DFT results

Compound, Symmetry, Case, Method, Remark, Result, expt.
SiGe, R-3m, "(11-20)-oriented surface, 6.0 Å film, hydrogen-capped", GLLB-SC, -, theoretical bandgap energy 2.17 eV, "Si0.5Ge0.5 (alloy, amorphous): optical gap = 1.43 eV (film, hydrogenated a-Si,Ge:H, about 50 at.% Ge, magnetron sputtered, Tauc plot)"
delta-Al3Ni2, -, "(0001)-oriented surface, 14.6 Å film", DFT (LDA), -, density of states N(E) averaged over approximately EF ± 0.2 eV 0.253 states/eV per atom, -
4H-lead diiodide, P6_3mc, "atomically thin sheet, 2 layers", DFT (LDA), -, EA 3.88 eV, -
W3Re, R-3m, -, PET-OMat-S (machine-learned potential), -, volume 15.9 Å³/atom, -
Sn2S3Se, Cm, "atomically thin sheet, 1 layer", r²SCAN+rVV10, doubtful: it includes the strain energy of another functional's geometry, ΔEf -0.47 eV per atom, -
HfTi2VO8, Cmmm, "neutral O vacancy (next to 1 Hf and 2 Ti), 24-atom cell, from the pure elements", DFT (LDA), -, energy of formation 5.16 eV, -
Na2HgO2, I4/mmm, "neutral sodium-on-mercury antisite defect, 25-atom cell", PBE+D3(BJ), -, net magnetic moment of the simulation cell (spin only) 1 Bohr magnetons; largest atomic spin magnetic moment 0.286 Bohr magnetons, -
In2GaTe3, Immm, "neutral tellurium-site vacancy (site 1 of 2), 30-atom cell", DFT-r2SCAN, -, density of states N(E) averaged over approximately EF ± 0.4 eV 0.412 states/eV per atom, -